Simulation summary

Compound	Symmetry	Case	Method	Result
Ca3 O1 Si1	No. 15	-	r2SCAN+rVV10	bulk modulus B0 38 GPa
BeGeSb2	I-42d	(114) surface	band alignment in G0W0 (on r2SCAN's bands)	IP (G0W0) 5.14 eV; E_vac − E_CBM (G0W0, most stable face) 4.48 eV
As3 Ga5 S3	No. 25	-	r2SCAN+rVV10	net magnetization 0.00 μ_B/atom
(21-30)-oriented Co3 Ge1 Nb2 surface	No. 194	-	r2SCAN	surface energy γ 2.49 J/m^2
Ag3 Te4 V1	No. 215	-	HSE06	theoretical minimum direct band gap 1.34 eV; theoretical fundamental gap including spin–orbit effects 1.09 eV
ScZr2C2N	Immm	-	r2SCAN	bulk modulus B0 219 GPa
Cu1 O3 Y1	No. 62	-	r2SCAN+U	bulk modulus B0 141 GPa
KBa7MgAl12SbO24	R3m	-	r2SCANh	theoretical energy gap 1.96 eV